Computed values

Task: estimate the DFT (PBE) result for ordered NiPdSi1.5Ge0.5 (Pm) (in the Pt2Pd2Si3Ge lattice).
Answer: ⟨d_NN⟩ 2.430 angstrom and mean bond length between the Ni site and its 10 nearest neighbours 2.703 angstrom